rev-vdW-DF2 gives the reaction CH3CH* → CH3* + CH* on Si-terminated PtSi(011) (axes b < a < c) a r‡(C–C), breaking bond of 2.07 Å, an absolute value of the transition-state imaginary frequency, frozen slab of 487 cm-1, a q_Bader(ads) at the TS of -1.10 e and a ΔZPE‡ (forward) of -0.11 eV.

r²SCAN gives an ordered alloy with Sc substituting for 1 of 8 Al atoms in Al1 N1 in P6_3mc (hexagonal wurtzite, P3m1-symmetric Al7ScN8 cell with no net charge, stretched along [0001], free of lateral and shear stress) an elastic strain energy per atom under a tensile strain of 1% of 0.9 meV/atom, an elastic strain energy per atom under a tensile strain of 2.5% of 5.8 meV/atom, an elastic strain energy per atom under a tensile strain of 5% of 23.9 meV/atom, an elastic strain energy per atom under a tensile strain of 7.5% of 54.2 meV/atom, an elastic strain energy per atom under a tensile strain of 10% of 95.9 meV/atom and an elastic strain energy per atom under a tensile strain of 12.5% of 147.3 meV/atom.